First-principles data

formula & theory & remark & result \\
\hline
a single Ga adatom on monolayer WSe2 & transition-state theory on r2SCAN+rVV10 & this method missed its lab check on barriers & hopping rate per path in the easiest direction at 25 °C 8.7e+09 s⁻¹; hopping rate per path in the easiest direction at 100 °C 2.5e+10 s⁻¹ \\
one Co adatom on graphene stretched biaxially by 1.5% & transition-state theory on rev-vdW-DF2 with r2SCAN+rVV10's prefactor & the same calculation in r2SCAN+rVV10 missed its lab check on barriers; functionals disagree on its spin & hopping rate per path in the easiest direction at 25 °C 120000 s⁻¹; hopping rate per path in the easiest direction at 100 °C 4.2e+06 s⁻¹; hopping rate per path in the easiest direction at 250 °C 2.4e+08 s⁻¹; hopping rate per path in the easiest direction at 400 °C 2.2e+09 s⁻¹ \\
a single Ti adatom on Cu(111) under 1.5% of biaxial compression & transition-state theory on PBEsol with r2SCAN+rVV10's prefactor & not checked against measurements; only a scale, as the barrier is under 3 kT & hopping rate per path in the easiest direction at 25 °C 1.4e+12 s⁻¹; hopping rate per path in the easiest direction at 100 °C 1.5e+12 s⁻¹; hopping rate per path in the easiest direction at 250 °C 1.6e+12 s⁻¹; hopping rate per path in the easiest direction at 400 °C 1.7e+12 s⁻¹ \\
one hydrogen atom adsorbed on a 1T-phase HfSe$_{2}$ monolayer & transition-state theory on PBEsol with r2SCAN+rVV10's prefactor & the same calculation in r2SCAN+rVV10 missed its lab check on barriers & hopping rate per path in the easiest direction at 25 °C 2.1e+11 s⁻¹; hopping rate per path in the easiest direction at 100 °C 4.4e+11 s⁻¹; hopping rate per path in the easiest direction at 250 °C 1.1e+12 s⁻¹ \\
adsorbed Ni monomer on Pt(111) stretched biaxially by 3% & transition-state theory on r2SCAN+rVV10 with PBEsol's prefactor & not checked against measurements; the slab's magnetism may be an artefact & hopping rate per path in the easiest direction at 25 °C 4e+08 s⁻¹; hopping rate per path in the easiest direction at 100 °C 2.5e+09 s⁻¹; hopping rate per path in the easiest direction at 250 °C 2.1e+10 s⁻¹; hopping rate per path in the easiest direction at 400 °C 6.8e+10 s⁻¹ \\
a single B adatom on Os(0001) & transition-state theory on PBEsol with r2SCAN+rVV10's prefactor & the same calculation in r2SCAN+rVV10 missed its lab check on barriers & hopping rate per path in the easiest direction at 25 °C 340 s⁻¹; hopping rate per path in the easiest direction at 100 °C 43000 s⁻¹; hopping rate per path in the easiest direction at 250 °C 1.1e+07 s⁻¹; hopping rate per path in the easiest direction at 400 °C 2.3e+08 s⁻¹ \\
a single Cu adatom on Ag(100) & transition-state theory on PBEsol with r2SCAN+rVV10's prefactor & the same calculation in r2SCAN+rVV10 missed its lab check on barriers & hopping rate per path in the easiest direction at 25 °C 1.1 s⁻¹; hopping rate per path in the easiest direction at 100 °C 360 s⁻¹; hopping rate per path in the easiest direction at 250 °C 270000 s⁻¹; hopping rate per path in the easiest direction at 400 °C 1e+07 s⁻¹ \\
S adatom on Nb(110) & transition-state theory on r2SCAN+rVV10 & this method missed its lab check on barriers & hopping rate per path in the easiest direction at 25 °C 94 s⁻¹; hopping rate per path in the easiest direction at 100 °C 12000 s⁻¹; hopping rate per path in the easiest direction at 250 °C 3.1e+06 s⁻¹; hopping rate per path in the easiest direction at 400 °C 6.7e+07 s⁻¹ \\